According to r2SCAN+rVV10, without spin-orbit coupling, averaged at 300 K, over all directions, rhombohedral SrCeN2 (R-3m) has an avg. m_h* of 1.06 m_0.
According to r2SCAN+rVV10, averaged at 300 K, tetragonal potassium tetrafluorozincate (K2ZnF4) (I4/mmm) has an avg. m_h* of 1.29 m_0.
At the r2SCAN+rVV10, without spin-orbit coupling, averaged at 300 K, over all directions level, monoclinic SiTeS (P2_1/c) shows an avg. m_h* of 1.96 m_0.
At the r2SCAN, averaged at 300 K, over all directions level, orthorhombic SrSc2S4 (Pnma) shows an avg. m_h* of 0.81 m_0.
According to r2SCAN, averaged at 300 K, over all directions, stannite Cu2ZnGeS4 (I-42m) has an avg. m_h* of 0.78 m_0.
According to r2SCAN+rVV10, without spin-orbit coupling, averaged at 300 K, over all directions, tetragonal AgMg2InTe4 (I-42m) has an avg. m_h* of 0.78 m_0.
According to r2SCAN, averaged at 300 K, over all directions, tetragonal CuHg2AlS4 (I-4) has an avg. m_h* of 1.17 m_0.
According to r2SCAN+rVV10, averaged at 300 K, orthorhombic La3GaO6 (Cmc2_1) has an avg. m_h* of 4.54 m_0.
At the r2SCAN, without spin-orbit coupling, averaged at 300 K, over all directions level, orthorhombic Mg7SiN6 (Ibam) shows an avg. m_h* of 1.32 m_0.
At the r2SCAN, averaged at 300 K, over all directions level, monoclinic Ba2Bi2O5 (P2_1/c) shows an avg. m_h* of 1.74 m_0.
According to r2SCAN+U, without spin-orbit coupling, averaged at 300 K, over all directions, monoclinic Co7SnB16O32 (C2) has an avg. m_h* of 8.69 m_0.
According to r2SCAN, without spin-orbit coupling, averaged at 300 K, over all directions, CsCuSe (Pmma) has an avg. m_h* of 1.36 m_0.
According to r2SCAN+rVV10, averaged at 300 K, hexagonal cadmium sulfide (CdS) (P6_3mc) has an avg. m_h* of 1.24 m_0. Measurements on CdS (wurtzite, zincblende) find a hole mass of 0.8 m_e (300 K).
According to r2SCAN+rVV10, averaged at 300 K, orthorhombic silver thioarsenate (Ag3AsS4) (Pmn2_1) has an avg. m_h* of 1.56 m_0.
At the r2SCAN+rVV10, averaged at 300 K level, tetragonal perovskite sodium tantalate shows an avg. m_h* of 1.83 m_0.
At the r2SCAN+rVV10, averaged at 300 K level, tetragonal Ba3HfTa4O15 (P4/mbm) shows an avg. m_h* of 0.65 m_0.
At the r2SCAN+rVV10, averaged at 300 K level, tetragonal BaTiO3 (P4mm) shows an avg. m_h* of 1.58 m_0.
At the r2SCAN, averaged at 300 K, over all directions level, tetragonal Ba3Y2O6 (I4/mmm) shows an avg. m_h* of 1.71 m_0.
At the r2SCAN, without spin-orbit coupling, averaged at 300 K, over all directions level, orthorhombic InAl2N3 (Cmc2_1) shows an avg. m_h* of 1.62 m_0.
According to r2SCAN+rVV10, averaged at 300 K, triclinic Nb2MoO8 (P1) has an avg. m_h* of 2.29 m_0.
At the r2SCAN+rVV10, without spin-orbit coupling, averaged at 300 K, over all directions level, tetragonal Ca2SbH (P4/nmm) shows an avg. m_h* of 0.45 m_0.
According to r2SCAN+rVV10, without spin-orbit coupling, averaged at 300 K, over all directions, tetragonal BaGaAlSe4 (P4/nbm) has an avg. m_h* of 1.05 m_0.
At the r2SCAN+U+rVV10, without spin-orbit coupling, averaged at 300 K, over all directions level, monoclinic Ca2Ni3O8 (C2/m) shows an avg. m_h* of 2.96 m_0.
At the r2SCAN+rVV10, averaged at 300 K level, tetragonal ordered Cd0.8Zn0.2Te (I-4) shows an avg. m_h* of 0.58 m_0.